Calculated properties

According to r2SCAN+rVV10, Sr2AgAu4Sb3 in P-4m2 has an Ag 4d electron count per atom (filled states) of 9.9, a barycentre of the filled part of the Ag 4d band referenced to the Fermi energy of -4.79 eV, an Au 5d electron count per atom (filled states) of 9.7, a barycentre of the filled part of the Au 5d band referenced to the Fermi energy of -5.09 eV, a Sb 5s electron count per atom (filled states) of 1.8 and a barycentre of the filled part of the Sb 5s band referenced to the Fermi energy of -9.98 eV.
At the r²SCAN level, Ba2AuZn3Al4 in P-4m2 shows an Al 3p electron count per atom (filled states) of 2.9 and a barycentre of the filled part of the Al 3p band referenced to the Fermi energy of -2.34 eV.
According to r2SCAN+rVV10, Cs2HgCl in Cmcm has a Cs 5p electron count per atom (filled states) of 6.0, a barycentre of the filled part of the Cs 5p band referenced to the Fermi energy of -10.75 eV, a Hg 5d electron count per atom (filled states) of 10, a barycentre of the filled part of the Hg 5d band referenced to the Fermi energy of -7.78 eV, a Cl 3p electron count per atom (filled states) of 5.8 and a barycentre of the filled part of the Cl 3p band referenced to the Fermi energy of -5.15 eV.
According to r2SCAN+U, InVO(PO4) in P-1 has an In 5s electron count per atom (filled states) of 0.9, a barycentre of the filled part of the In 5s band referenced to the valence band edge E_v of -4.40 eV, an In 5p electron count per atom (filled states) of 0.9, a barycentre of the filled part of the In 5p band referenced to the valence band edge E_v of -4.00 eV, a V 3d electron count per atom (filled states) of 3.1 and a barycentre of the filled part of the V 3d band referenced to the valence band edge E_v of -2.18 eV.
At the r²SCAN level, EuOsRhB2 in F222 shows a Rh 4d electron count per atom (filled states) of 8.2, a barycentre of the filled part of the Rh 4d band referenced to the Fermi energy of -2.97 eV, a B 2p electron count per atom (filled states) of 2.3 and a barycentre of the filled part of the B 2p band referenced to the Fermi energy of -3.52 eV.
According to r²SCAN, Ca4MgPd3 in I4/mcm has a Pd 4d electron count per atom (filled states) of 9.7 and a barycentre of the filled part of the Pd 4d band referenced to the Fermi energy of -2.97 eV.
According to r²SCAN, Hf4PdAg in P4/mmm has a Hf 5d electron count per atom (filled states) of 3.0, a barycentre of the filled part of the Hf 5d band referenced to the Fermi energy of -1.77 eV, a Pd 4d electron count per atom (filled states) of 9.2, a barycentre of the filled part of the Pd 4d band referenced to the Fermi energy of -3.90 eV, an Ag 4d electron count per atom (filled states) of 9.7 and a barycentre of the filled part of the Ag 4d band referenced to the Fermi energy of -5.42 eV.
According to r²SCAN, PdPtAg2 in P63/mmc has a Pd 4d electron count per atom (filled states) of 9.4, a barycentre of the filled part of the Pd 4d band referenced to the Fermi energy of -2.19 eV, a Pt 5d electron count per atom (filled states) of 9.1, a barycentre of the filled part of the Pt 5d band referenced to the Fermi energy of -2.78 eV, an Ag 4d electron count per atom (filled states) of 9.9 and a barycentre of the filled part of the Ag 4d band referenced to the Fermi energy of -4.45 eV.
At the r²SCAN level, Mg7SiN6 in Ibam shows a Si 3p electron count per atom (filled states) of 1.1, a barycentre of the filled part of the Si 3p band referenced to the valence band edge E_v of -4.44 eV, a N 2p electron count per atom (filled states) of 4.9 and a barycentre of the filled part of the N 2p band referenced to the valence band edge E_v of -2.19 eV.
At the r²SCAN level, Y2ZnGa3 in Fmmm shows a Ga 4p electron count per atom (filled states) of 2.5 and a barycentre of the filled part of the Ga 4p band referenced to the Fermi energy of -2.73 eV.
According to r²SCAN, Zr8FeIr3 in C222 has a Zr 4d electron count per atom (filled states) of 3.0, a barycentre of the filled part of the Zr 4d band referenced to the Fermi energy of -1.93 eV, a Fe 3d electron count per atom (filled states) of 6.8, a barycentre of the filled part of the Fe 3d band referenced to the Fermi energy of -1.89 eV, an Ir 5d electron count per atom (filled states) of 7.9 and a barycentre of the filled part of the Ir 5d band referenced to the Fermi energy of -3.48 eV.
At the r²SCAN level, Pd8Cu2Ga in C2/m shows a Pd 4d electron count per atom (filled states) of 9.3, a barycentre of the filled part of the Pd 4d band referenced to the Fermi energy of -2.61 eV, a Cu 3d electron count per atom (filled states) of 9.8, a barycentre of the filled part of the Cu 3d band referenced to the Fermi energy of -2.03 eV, a Ga 4s electron count per atom (filled states) of 1.2 and a barycentre of the filled part of the Ga 4s band referenced to the Fermi energy of -6.98 eV.